First-principles data

compound, system, method, remark, in-plane IR intensity per cell (x + y) [km/mol]
"SiO2(101) (α-cristobalite, 4.9 single silanols/nm²)", "band of the bend of OH bonded to Hf and Si (mixed with the Si-O stretch of OH bonded to Si; bend of OH bonded to Si; the higher in wavenumber of 2 such; 2 modes per cell) at the reacting site before the step Hf-O-H* + ZrCl4 → Hf-O-ZrCl3* + HCl (earlier: HfCl4 binds at O-H and loses Cl as HCl, then H2O replaces the grafted group's Cl with OH, releasing HCl (three times)), 1.6 nm² cell", DFT-PBEsol, "not checked against measurements; rough, from few k-points", 360